Simulation summary

tetragonal Zn5LaP (P4/mmm, no. 123); r2SCAN meta-GGA; density of states within about 0.2 eV of the Fermi level 0.560 states/eV per atom
cubic Co2Si (dicobalt silicide) (Fm-3m, no. 225), lattice fixed to that of Ir2Si; DFT-LDA; density of states within about 0.2 eV of the Fermi level 1.660 states/eV per atom; mean Fermi velocity 2.408 10⁵ m/s; spin polarisation near the Fermi level -61.35 %; largest spin moment on one atom 0.547 μB
cubic InNiRhHg (F-43m, no. 216); MS-B86bl; density of states within about 0.2 eV of the Fermi level 0.639 states/eV per atom; mean Fermi velocity 4.426 10⁵ m/s
orthorhombic AlBa (Imma, no. 74); N12; density of states within about 0.2 eV of the Fermi level 0.653 states/eV per atom; mean Fermi velocity 4.763 10⁵ m/s
tetragonal Al2CuCo3 (P4mm, no. 99); r2SCAN meta-GGA; density of states within about 0.2 eV of the Fermi level 0.679 states/eV per atom; spin polarisation near the Fermi level -46.09 %; largest spin moment on one atom 1.732 μB
zirconium sulfocarbide MAX phase, biaxially strained by +3% in the (10-10) plane, cell otherwise fixed; HSE03; density of states within about 0.2 eV of the Fermi level 0.201 states/eV per atom
rhombohedral Al3B2NAs4 (R3m, no. 160); r2SCAN meta-GGA; density of states within about 0.2 eV of the Fermi level 0.036 states/eV per atom
AlLaZnIn2 (I4mm); r2SCAN meta-GGA; density of states within about 0.2 eV of the Fermi level 0.260 states/eV per atom; Drude plasma energy (mean over directions) 3.518 eV; Drude plasma energy (in the basal plane) 3.992 eV; Drude plasma energy (along c) 2.293 eV; resistivity times mean free path, ρλ (mean over directions) 30.76 10⁻¹⁶ Ω m²; resistivity times mean free path, ρλ (in the basal plane) 24.71 10⁻¹⁶ Ω m²